Relaxed structures from a DFT study of these cases:
- bis(ethylcyclopentadienyl)ruthenium adsorbed on a full inhibitor layer of (dimethylamino)trimethylsilane (bound by SiMe3(NMe2) + H* → SiC3H9* + C2H7N; 2.8 per nm²) on wurtzite CoO(0001) with 5.7 bridging OH per nm² (a model of cobalt's native oxide)
- the reaction Ru(EtCp)2 → C14H17Ru* + H* (by C-H scission, and then H2O leaves to the gas; Ru(EtCp)2 = bis(ethylcyclopentadienyl)ruthenium) at a full inhibitor layer of (dimethylamino)trimethylsilane (bound by SiMe3(NMe2) + H* → SiC3H9* + C2H7N; 2.8 per nm²) on wurtzite CoO(0001) with 5.7 bridging OH per nm² (a model of cobalt's native oxide)
- the reaction O-H* + Ru(EtCp)2 → O-Ru(EtCp)* + EtCpH (Ru(EtCp)2 = bis(ethylcyclopentadienyl)ruthenium) at a full inhibitor layer of (dimethylamino)trimethylsilane (bound by SiMe3(NMe2) + H* → SiC3H9* + C2H7N; 2.8 per nm²) on wurtzite CoO(0001) with 5.7 bridging OH per nm² (a model of cobalt's native oxide)
- the reaction O-[C3H9Si]* + Ru(EtCp)2 → O-Ru(EtCp)* + [C3H9Si]EtCp (Ru(EtCp)2 = bis(ethylcyclopentadienyl)ruthenium) at a full inhibitor layer of (dimethylamino)trimethylsilane (bound by SiMe3(NMe2) + H* → SiC3H9* + C2H7N; 2.8 per nm²) on wurtzite CoO(0001) with 5.7 bridging OH per nm² (a model of cobalt's native oxide)
- bis(ethylcyclopentadienyl)ruthenium adsorbed on a full inhibitor layer of (dimethylamino)trimethylsilane (bound by SiMe3(NMe2) + H* → SiC3H9* + C2H7N; 2.8 per nm²), less one molecule per cell, on wurtzite CoO(0001) with 5.7 bridging OH per nm² (a model of cobalt's native oxide)
- the reaction Ru(EtCp)2 → C14H17Ru* + H* (by C-H scission, and then H2O leaves to the gas; Ru(EtCp)2 = bis(ethylcyclopentadienyl)ruthenium) at a full inhibitor layer of (dimethylamino)trimethylsilane (bound by SiMe3(NMe2) + H* → SiC3H9* + C2H7N; 2.8 per nm²), less one molecule per cell, on wurtzite CoO(0001) with 5.7 bridging OH per nm² (a model of cobalt's native oxide)
- the reaction O-H* + Ru(EtCp)2 → O-Ru(EtCp)* + EtCpH (Ru(EtCp)2 = bis(ethylcyclopentadienyl)ruthenium) at a full inhibitor layer of (dimethylamino)trimethylsilane (bound by SiMe3(NMe2) + H* → SiC3H9* + C2H7N; 2.8 per nm²), less one molecule per cell, on wurtzite CoO(0001) with 5.7 bridging OH per nm² (a model of cobalt's native oxide)
- the reaction O-[C3H9Si]* + Ru(EtCp)2 → O-Ru(EtCp)* + [C3H9Si]EtCp (Ru(EtCp)2 = bis(ethylcyclopentadienyl)ruthenium) at a full inhibitor layer of (dimethylamino)trimethylsilane (bound by SiMe3(NMe2) + H* → SiC3H9* + C2H7N; 2.8 per nm²), less one molecule per cell, on wurtzite CoO(0001) with 5.7 bridging OH per nm² (a model of cobalt's native oxide)

They can include metastable forms and reference structures, such as a clean host or a free molecule. Learned potentials proposed many of the starting structures, and made any amorphous part.

A slab (C23Co48H58O56RuSi3), relaxed in r2SCAN+rVV10 with the first 40 atoms held:
189
Lattice="12.7368 0 0 -6.3684 11.0304 0 0 0 30" pbc="T T F"
H 1.754 0.906 6
H 8.122 0.905 6.001
H 0.161 3.662 6
H 6.529 3.664 6.001
H -1.429 6.42 6.001
H 4.937 6.42 6
H -3.023 9.176 6.001
H 3.343 9.177 6.001
O 1.616 0.841 6.953
O 7.983 0.842 6.953
O 4.662 0.851 7.036
O 11.029 0.853 7.035
O 0.023 3.599 6.952
O 3.07 3.609 7.035
O 6.391 3.6 6.953
O 9.437 3.61 7.036
O -1.568 6.356 6.953
O 1.477 6.366 7.035
O 4.799 6.357 6.953
O 7.845 6.368 7.035
O -3.161 9.113 6.953
O -0.115 9.124 7.035
O 3.206 9.114 6.953
O 6.253 9.125 7.036
Co -0.131 1.685 7.573
Co 6.237 1.686 7.574
Co -1.722 4.443 7.574
Co 4.645 4.444 7.575
Co -3.314 7.199 7.574
Co 3.053 7.201 7.575
Co -4.906 9.958 7.574
Co 1.461 9.959 7.574
Co 3.227 1.888 7.74
Co 9.595 1.89 7.74
Co 1.635 4.645 7.739
Co 8.002 4.647 7.74
Co 0.044 7.403 7.741
Co 6.411 7.405 7.74
Co -1.549 10.16 7.74
Co 4.818 10.162 7.739
O -0.016 1.797 9.531
O 6.325 1.843 9.509
O -1.622 4.594 9.516
O 4.732 4.598 9.506
O 3.114 7.341 9.517
O -3.244 7.374 9.537
O -4.835 10.087 9.518
O 1.528 10.113 9.51
O 3.169 1.85 9.707
O 9.604 1.865 9.702
O 1.592 4.631 9.692
O 8.009 4.637 9.701
O 0.014 7.373 9.701
O 6.401 7.351 9.691
O -1.596 10.119 9.707
O 4.777 10.143 9.688
Co 7.943 0.934 10.099
Co -0.031 3.65 10.132
Co 6.353 3.701 10.096
Co -1.643 6.444 10.137
Co 4.735 6.45 10.113
Co 3.139 9.196 10.111
Co 1.557 0.861 10.224
Co -3.254 9.209 10.221
Co 4.777 0.941 10.35
Co 3.18 3.712 10.347
Co 11.174 0.933 10.423
Co 9.581 3.705 10.398
Co 1.585 6.457 10.417
Co 7.974 6.464 10.436
Co -0.002 9.211 10.385
Co 6.351 9.198 10.369
O 7.942 0.874 12.022
O 6.346 3.648 12.014
O 4.721 6.399 12.032
O 3.123 9.119 12.025
O -0.01 3.534 12.054
O -1.658 6.364 12.064
O 1.631 0.691 12.164
O -3.282 9.224 12.161
O 4.779 0.951 12.33
O 3.175 3.741 12.313
O 6.285 9.16 12.296
O 11.167 0.904 12.409
O 9.569 3.686 12.371
O 1.555 6.422 12.404
O 7.94 6.441 12.436
O 0.011 9.173 12.365
Co 6.44 1.866 12.679
Co -1.503 4.569 12.725
Co 4.836 4.625 12.69
Co 1.649 10.122 12.713
Co 0.12 1.756 12.77
Co 3.08 1.837 12.839
Co -3.149 7.403 12.775
Co 3.201 7.353 12.754
Co 9.45 1.786 12.986
Co 1.447 4.525 13.036
Co 7.825 4.551 13.041
Co -0.153 7.274 13.022
Co 6.201 7.294 13.043
Co 4.624 10.03 13.034
Co -1.676 10.063 12.96
Co -4.861 9.984 13.061
O 1.534 2.598 14.043
O 7.794 2.677 14.044
O -1.749 8.133 14.092
O 4.558 8.158 14.05
O 2.959 10.898 14.132
O -0.185 5.282 14.166
O 6.086 5.302 14.211
O -2.531 11.027 14.631
H 5.344 2.44 14.924
H 1.483 2.497 14.996
H 7.674 2.659 14.996
H 4.516 8.12 15.008
H -2.028 8.214 15.01
C -5.156 9.647 15.035
H 4.421 0.46 15.245
H 6.617 0.85 15.25
H 3.754 3.149 15.225
H 7.755 7.403 15.201
H -3.179 10.501 15.176
H 9.853 4.533 15.33
H 0.208 10.122 15.353
H 3.384 6.012 15.54
C 4.783 3.097 15.596
C 7.406 8.338 15.628
Si 5.545 4.82 15.68
H -2.86 6.262 15.679
Si 2.502 10.919 15.702
Si -0.561 5.255 15.761
C 0.634 11.025 15.807
H 0.583 0.587 15.907
C -2.423 5.301 15.964
H 2.499 8.487 16.021
C -5.751 10.539 16.006
H 9.398 2.302 16.096
H -0.317 2.796 16.082
H 0.146 7.618 16.073
C 4.137 5.872 16.323
H 10.762 1.272 16.474
C 9.675 1.351 16.556
H 4.76 2.64 16.591
C 0.041 3.689 16.601
C 0.287 6.683 16.62
H -1.266 9.181 16.566
H 4.015 9.164 16.635
C 2.938 9.325 16.568
H 1.135 3.661 16.65
H 1.362 6.495 16.668
H 4.431 6.857 16.686
H 6.652 0.054 16.841
H 7.604 3.934 16.804
C 6.925 4.779 16.948
H 7.538 5.683 16.922
C 6.683 8.434 16.863
H -2.723 5.087 16.994
Ru -4.185 9.462 17.114
C 6.422 9.821 17.116
H 3.652 5.35 17.155
C -1.996 9.335 17.342
H 4.237 0.541 17.455
H 6.412 7.615 17.512
H 9.426 1.41 17.62
H -0.328 3.639 17.63
H -0.063 6.835 17.644
H 2.534 9.297 17.585
C -2.442 10.605 17.823
H 6.506 4.686 17.955
H -2.479 7.259 18.025
H 4.7 10.734 17.963
H 1.662 1.624 18.148
C -2.616 8.323 18.132
C 5.687 10.4 18.288
H 12.573 0.275 18.62
H 3.191 2.201 18.809
C -3.331 10.392 18.92
C 2.23 1.752 19.071
C -3.437 8.976 19.1
H 4.889 8.579 19.152
C 5.505 9.432 19.449
H 1.699 2.463 19.706
C 2.417 0.416 19.78
H 6.463 9.044 19.798
H -4.034 8.484 19.853
H 1.457 0.051 20.156
H 5.007 9.921 20.287
H 3.049 0.56 20.666

A slab (C23Co48H58O56RuSi3), relaxed in r2SCAN+rVV10 with the first 40 atoms held:
189
Lattice="12.7368 0 0 -6.3684 11.0304 0 0 0 30" pbc="T T F"
H 1.754 0.906 6
H 8.122 0.905 6.001
H 0.161 3.662 6
H 6.529 3.664 6.001
H -1.429 6.42 6.001
H 4.937 6.42 6
H -3.023 9.176 6.001
H 3.343 9.177 6.001
O 1.616 0.841 6.953
O 7.983 0.842 6.953
O 4.662 0.851 7.036
O 11.029 0.853 7.035
O 0.023 3.599 6.952
O 3.07 3.609 7.035
O 6.391 3.6 6.953
O 9.437 3.61 7.036
O -1.568 6.356 6.953
O 1.477 6.366 7.035
O 4.799 6.357 6.953
O 7.845 6.368 7.035
O -3.161 9.113 6.953
O -0.115 9.124 7.035
O 3.206 9.114 6.953
O 6.253 9.125 7.036
Co -0.131 1.685 7.573
Co 6.237 1.686 7.574
Co -1.722 4.443 7.574
Co 4.645 4.444 7.575
Co -3.314 7.199 7.574
Co 3.053 7.201 7.575
Co -4.906 9.958 7.574
Co 1.461 9.959 7.574
Co 3.227 1.888 7.74
Co 9.595 1.89 7.74
Co 1.635 4.645 7.739
Co 8.002 4.647 7.74
Co 0.044 7.403 7.741
Co 6.411 7.405 7.74
Co -1.549 10.16 7.74
Co 4.818 10.162 7.739
O -0.07 1.798 9.522
O 6.298 1.875 9.533
O -1.577 4.581 9.489
O 4.742 4.618 9.543
O -3.237 7.339 9.523
O 3.118 7.389 9.53
O -4.84 10.08 9.519
O 1.497 10.163 9.496
O 9.583 1.824 9.695
O 3.192 1.899 9.697
O 1.653 4.624 9.706
O 7.937 4.585 9.701
O 0.049 7.33 9.674
O 6.39 7.345 9.71
O 4.789 10.098 9.72
O -1.633 10.174 9.672
Co 1.57 0.912 10.096
Co 0.021 3.656 10.108
Co -1.613 6.43 10.086
Co 3.077 9.238 10.135
Co 7.884 0.96 10.161
Co 4.708 6.461 10.172
Co -3.226 9.192 10.171
Co 6.293 3.681 10.274
Co 9.582 3.7 10.259
Co -0.053 9.203 10.258
Co 11.146 0.906 10.408
Co 4.764 0.969 10.42
Co 1.62 6.449 10.437
Co 7.976 6.423 10.383
Co 6.381 9.18 10.407
Co 3.224 3.719 10.462
O 1.593 0.832 12.008
O 0.057 3.543 12.022
O -1.595 6.294 11.999
O 7.968 0.947 12.086
O 4.623 6.559 12.105
O -3.184 9.128 12.086
O 2.918 9.361 12.062
O 6.288 3.667 12.231
O 9.656 3.734 12.213
O -0.144 9.05 12.166
O 4.791 0.965 12.357
O 3.271 3.745 12.443
O 1.599 6.421 12.431
O 8.018 6.374 12.387
O 6.391 9.137 12.418
O 11.125 0.873 12.455
Co 0.102 1.773 12.745
Co -1.429 4.548 12.719
Co -3.067 7.322 12.692
Co 1.307 10.177 12.716
Co 9.489 1.891 12.811
Co 3.122 7.56 12.824
Co -4.688 10.114 12.76
Co 7.947 4.48 12.909
Co 4.847 4.802 12.925
Co -0.138 7.246 12.93
Co 4.625 9.991 12.851
Co 3.117 1.784 13.01
Co 6.418 1.83 12.992
Co 6.298 7.224 12.961
Co 1.507 4.505 13.056
Co -1.645 10.029 13.16
O 1.473 2.555 14.071
O 8.068 2.753 14.088
O -1.73 8.032 14.078
O -3.36 10.919 14.101
O -0.167 5.136 14.219
O 4.005 8.713 14.209
O 5.921 5.776 14.266
O 0.106 10.75 14.262
H -4.233 7.968 14.768
H 4.67 8.328 14.808
H 1.406 2.419 15.019
H 8.059 2.719 15.048
H -1.82 7.816 15.009
H 5.523 3.398 15.074
H 6.431 9.67 15.12
H -3.456 10.859 15.055
H -0.842 2.158 15.247
H 1.956 8.373 15.216
H 10.366 3.035 15.252
H 0.339 7.671 15.36
H 5.845 1.713 15.533
H 4.015 5.141 15.455
C 7.855 8.022 15.633
H 4.223 2.378 15.714
C -1.397 2.958 15.749
Si -0.524 4.624 15.731
C 5.29 2.612 15.803
H -2.56 5.959 15.802
C 1.02 8.413 15.781
C 6.77 8.926 15.83
Si 0.377 10.166 15.768
Ru 6.018 6.86 15.917
H 9.009 0.077 15.977
H 3.449 7.582 16.252
H 1.76 3.88 16.384
C 4.305 5.546 16.421
H -1.949 9.521 16.368
C -1.748 5.799 16.518
C 8.102 0.139 16.589
H 7.714 4.434 16.587
H 7.845 1.193 16.699
H 4.715 0.161 16.846
H 11.15 2.638 16.779
C 1.003 4.545 16.804
H -1.319 6.768 16.787
C 3.967 6.844 16.847
C 7.927 7.207 16.808
H 1.244 8.106 16.809
C -1.202 10.2 16.791
H 1.468 5.53 16.896
H 8.64 6.423 16.992
C 6.239 8.71 17.136
H -2.182 5.364 17.423
Si 5.701 3.31 17.496
C 7.482 3.891 17.507
H 8.161 3.037 17.592
H 3.481 3.994 17.6
C 4.371 4.652 17.636
H 5.403 9.243 17.565
H 1.977 10.783 17.583
H 0.76 4.192 17.811
C 6.96 7.658 17.765
H -1.005 9.87 17.816
H 7.701 4.555 18.347
C 3.887 6.827 18.304
H 6.136 1.2 18.726
C 4.141 5.587 18.78
H 4.456 1.694 18.938
C 5.483 2.062 18.877
H 3.652 7.695 18.906
C 6.914 7.251 19.202
H 6.753 6.174 19.287
H -3.667 7.155 19.481
H 6.056 7.722 19.683
H 5.736 2.503 19.844
C 8.201 7.64 19.931
H -4.373 8.718 19.881
C 4.159 5.138 20.203
H 3.559 4.223 20.288
H 5.178 4.826 20.469
H 2.645 6.48 20.978
H 8.158 7.349 20.982
C 3.668 6.174 21.203
H 4.294 7.068 21.185
H 3.688 5.775 22.218

A slab (C13Co48H40O56RuSi2), relaxed in r2SCAN+rVV10 with the first 40 atoms held:
160
Lattice="12.7368 0 0 -6.3684 11.0304 0 0 0 30" pbc="T T F"
H 1.754 0.906 6
H 8.122 0.905 6.001
H 0.161 3.662 6
H 6.529 3.664 6.001
H -1.429 6.42 6.001
H 4.937 6.42 6
H -3.023 9.176 6.001
H 3.343 9.177 6.001
O 1.616 0.841 6.953
O 7.983 0.842 6.953
O 4.662 0.851 7.036
O 11.029 0.853 7.035
O 0.023 3.599 6.952
O 3.07 3.609 7.035
O 6.391 3.6 6.953
O 9.437 3.61 7.036
O -1.568 6.356 6.953
O 1.477 6.366 7.035
O 4.799 6.357 6.953
O 7.845 6.368 7.035
O -3.161 9.113 6.953
O -0.115 9.124 7.035
O 3.206 9.114 6.953
O 6.253 9.125 7.036
Co -0.131 1.685 7.573
Co 6.237 1.686 7.574
Co -1.722 4.443 7.574
Co 4.645 4.444 7.575
Co -3.314 7.199 7.574
Co 3.053 7.201 7.575
Co -4.906 9.958 7.574
Co 1.461 9.959 7.574
Co 3.227 1.888 7.74
Co 9.595 1.89 7.74
Co 1.635 4.645 7.739
Co 8.002 4.647 7.74
Co 0.044 7.403 7.741
Co 6.411 7.405 7.74
Co -1.549 10.16 7.74
Co 4.818 10.162 7.739
O -0.082 1.802 9.528
O 6.299 1.842 9.525
O -1.588 4.602 9.493
O 4.75 4.615 9.541
O -3.24 7.343 9.522
O 3.14 7.382 9.539
O -4.824 10.087 9.516
O 1.508 10.146 9.502
O 9.594 1.834 9.693
O 3.178 1.885 9.687
O 1.627 4.621 9.7
O 7.935 4.58 9.695
O 0.041 7.339 9.679
O 6.383 7.349 9.71
O -1.632 10.149 9.675
O 4.772 10.107 9.719
Co 1.553 0.915 10.107
Co 7.901 0.953 10.147
Co -0.007 3.658 10.124
Co -1.621 6.445 10.114
Co 6.303 3.649 10.244
Co 4.717 6.449 10.207
Co -3.228 9.183 10.197
Co 3.082 9.229 10.168
Co 9.581 3.707 10.273
Co -0.046 9.205 10.286
Co 11.141 0.908 10.432
Co 4.753 0.952 10.4
Co 3.21 3.712 10.411
Co 7.974 6.418 10.367
Co 1.619 6.453 10.416
Co 6.379 9.198 10.371
O 1.559 0.832 12.022
O 0.004 3.561 12.042
O -1.625 6.351 12.03
O 8.016 0.954 12.06
O -3.196 9.113 12.115
O 2.933 9.327 12.107
O 6.311 3.557 12.185
O 9.641 3.75 12.223
O 4.7 6.484 12.16
O -0.121 9.087 12.208
O 4.756 0.954 12.329
O 3.222 3.717 12.382
O 8.012 6.347 12.363
O 1.609 6.432 12.399
O 6.384 9.184 12.368
O 11.124 0.856 12.485
Co -1.468 4.597 12.738
Co 1.346 10.202 12.728
Co 0.079 1.791 12.77
Co 9.505 1.907 12.832
Co 4.851 4.651 12.838
Co -3.099 7.329 12.8
Co 3.16 7.507 12.83
Co -4.696 10.116 12.775
Co 6.367 7.285 12.87
Co 4.63 9.966 12.896
Co 3.086 1.783 12.989
Co 6.426 1.752 13.01
Co 1.485 4.525 13.017
Co 7.912 4.465 12.956
Co -0.128 7.271 12.958
Co -1.652 10.057 13.154
O 1.466 2.6 14.069
O 8.083 2.737 14.082
O -1.703 8.096 14.123
O -3.373 10.927 14.104
O -0.177 5.289 14.172
O 4.11 8.57 14.209
O 0.144 10.995 14.218
O 5.93 5.289 14.32
H 4.783 8.064 14.695
H 1.413 2.498 15.022
H 8.048 2.719 15.041
H -1.679 7.881 15.058
H -3.464 10.934 15.06
H 6.664 9.468 15.224
H -0.752 2.441 15.38
Ru 6.638 6.553 15.412
H 0.657 8.181 15.4
H 10.498 3.349 15.624
H -3.722 8.253 15.606
H 2.225 8.969 15.559
Si -0.331 4.904 15.757
Si 0.386 10.627 15.798
C 6.852 8.668 15.927
C -1.2 3.251 15.963
C 1.203 8.951 15.955
H 8.818 0.963 16.126
H 2.068 4.244 16.136
H -2.379 6.224 16.099
C -4.634 8.027 16.138
H -1.929 9.859 16.345
H 1.782 5.948 16.444
H 4.617 0.572 16.589
C 1.354 4.948 16.571
C 7.868 0.84 16.654
C -1.439 6.125 16.65
C -1.253 10.636 16.713
H 7.388 1.82 16.752
H -0.987 7.113 16.777
C 5.878 8.038 16.762
H 4.833 8.304 16.822
H -1.228 2.939 17.011
H 1.253 8.63 17.002
C 7.908 7.008 17.113
H 4.431 5.207 17.198
H 8.656 6.321 17.473
C 6.533 7.005 17.509
H 1.297 4.75 17.645
H 8.1 0.498 17.667
H -1.684 5.756 17.651
H -1.11 10.471 17.784
C 4.478 5.688 18.177
H 3.817 6.556 18.15
C 5.911 6.086 18.51
H 6.54 5.195 18.593
H 4.084 4.998 18.924
H 5.943 6.575 19.492

A slab (C23Co48H56O55RuSi3), relaxed in r2SCAN+rVV10 with the first 40 atoms held:
186
Lattice="12.7368 0 0 -6.3684 11.0304 0 0 0 30" pbc="T T F"
H 1.754 0.906 6
H 8.122 0.905 6.001
H 0.161 3.662 6
H 6.529 3.664 6.001
H -1.429 6.42 6.001
H 4.937 6.42 6
H -3.023 9.176 6.001
H 3.343 9.177 6.001
O 1.616 0.841 6.953
O 7.983 0.842 6.953
O 4.662 0.851 7.036
O 11.029 0.853 7.035
O 0.023 3.599 6.952
O 3.07 3.609 7.035
O 6.391 3.6 6.953
O 9.437 3.61 7.036
O -1.568 6.356 6.953
O 1.477 6.366 7.035
O 4.799 6.357 6.953
O 7.845 6.368 7.035
O -3.161 9.113 6.953
O -0.115 9.124 7.035
O 3.206 9.114 6.953
O 6.253 9.125 7.036
Co -0.131 1.685 7.573
Co 6.237 1.686 7.574
Co -1.722 4.443 7.574
Co 4.645 4.444 7.575
Co -3.314 7.199 7.574
Co 3.053 7.201 7.575
Co -4.906 9.958 7.574
Co 1.461 9.959 7.574
Co 3.227 1.888 7.74
Co 9.595 1.89 7.74
Co 1.635 4.645 7.739
Co 8.002 4.647 7.74
Co 0.044 7.403 7.741
Co 6.411 7.405 7.74
Co -1.549 10.16 7.74
Co 4.818 10.162 7.739
O -0.028 1.814 9.527
O 6.286 1.815 9.532
O -1.632 4.594 9.519
O 4.743 4.607 9.506
O -3.234 7.36 9.524
O 3.129 7.355 9.514
O -4.85 10.105 9.506
O 1.55 10.123 9.504
O 3.2 1.846 9.718
O 9.585 1.866 9.706
O 1.599 4.623 9.692
O 7.989 4.623 9.701
O 0.018 7.36 9.698
O 6.409 7.364 9.689
O -1.572 10.129 9.711
O 4.781 10.15 9.689
Co 7.925 0.936 10.117
Co -0.036 3.663 10.137
Co 6.341 3.677 10.115
Co -1.636 6.438 10.149
Co 4.747 6.46 10.118
Co -3.253 9.212 10.129
Co 3.148 9.205 10.132
Co 1.554 0.885 10.191
Co 3.195 3.715 10.346
Co 4.766 0.923 10.433
Co 11.164 0.942 10.418
Co 9.569 3.707 10.403
Co 1.606 6.457 10.4
Co 7.975 6.458 10.421
Co 0.03 9.205 10.359
Co 6.352 9.208 10.381
O 7.898 0.859 12.037
O 6.321 3.602 12.035
O 4.746 6.433 12.036
O 3.123 9.151 12.045
O 1.624 0.749 12.124
O -0.023 3.561 12.06
O -1.661 6.392 12.08
O -3.301 9.234 12.054
O 3.202 3.758 12.315
O 0.059 9.158 12.333
O 6.311 9.191 12.308
O 11.157 0.922 12.403
O 9.565 3.697 12.377
O 1.592 6.435 12.378
O 7.949 6.439 12.404
O 4.718 0.869 12.496
Co -1.512 4.592 12.748
Co 4.857 4.66 12.696
Co -3.169 7.422 12.746
Co 0.105 1.779 12.775
Co 6.403 1.829 12.752
Co 3.05 1.861 12.838
Co 3.224 7.382 12.761
Co -1.678 9.958 12.847
Co 1.654 10.134 12.798
Co 9.429 1.788 12.974
Co 1.464 4.543 13.01
Co 7.813 4.546 13.034
Co -0.122 7.277 13.005
Co -4.804 10.028 13.015
Co 4.642 10.052 13.039
Co 6.231 7.32 13.063
O 1.53 2.621 14.038
O 7.784 2.666 14.041
O -1.811 8.269 14.05
O -0.156 5.344 14.129
O 4.574 8.193 14.058
O 6.156 5.369 14.18
O 2.948 10.922 14.162
H -2.203 8.465 14.916
H 1.527 2.571 14.997
H 7.682 2.588 14.993
H 4.508 8.167 15.016
C -4.979 9.755 14.967
H 3.829 3.395 15.095
H 5.326 2.453 15.159
H 7.97 7.523 15.232
H 6.801 0.579 15.541
H 10.137 2.469 15.557
C 4.779 3.275 15.629
C 7.664 8.48 15.646
H -2.607 4.67 15.659
Si 5.704 4.906 15.69
Si 9.256 0.162 15.781
H 0.846 0.737 15.783
H 11.443 1.313 15.822
Si -0.308 5.496 15.758
H 3.646 6.259 15.761
H -2.627 6.423 15.802
H 0.216 7.944 15.793
H 1.655 6.929 15.893
H -1.001 9.772 15.889
C -5.473 10.698 15.939
C 10.428 1.581 16.13
C -2.133 5.518 16.163
C 0.627 7.04 16.25
C 7.526 0.619 16.359
H 0.053 3.115 16.437
H 2.766 8.815 16.396
H 1.573 4.048 16.513
H 7.921 4.038 16.512
C 4.474 6.087 16.454
H 4.432 9.408 16.595
H 4.532 2.975 16.652
C 0.494 4.083 16.692
H 4.907 7.053 16.72
C 3.377 9.659 16.726
H 7.474 1.619 16.801
C 7.176 4.768 16.838
C -1.597 9.842 16.784
H 4.382 1.001 16.91
H 7.696 5.725 16.926
Ru -3.782 9.717 16.907
C 7.088 8.645 16.95
C 6.834 10.043 17.144
H 0.807 10.956 17.126
H 10.456 1.873 17.184
H -2.348 5.417 17.23
C 4.265 0.022 17.343
H 0.674 7.203 17.33
H 4.051 5.655 17.367
H -1.719 7.727 17.521
H 6.897 7.863 17.67
C -1.965 8.767 17.651
H 0.356 4.226 17.768
H 6.846 4.477 17.84
H 3.198 9.782 17.799
H 2.106 1.955 18.025
H 5.192 11.019 18.067
C 6.199 10.689 18.338
H 0.379 0.572 18.586
C -2.774 10.745 18.567
H 3.626 2.577 18.666
C -2.694 9.326 18.744
C 2.705 2.054 18.933
H 5.453 8.925 19.352
C 3.006 0.689 19.538
H 2.16 2.687 19.635
H -3.103 8.775 19.579
C 6.106 9.777 19.553
H 7.088 9.384 19.825
H 2.099 0.261 19.973
H 3.706 0.811 20.374
H 5.7 10.311 20.414
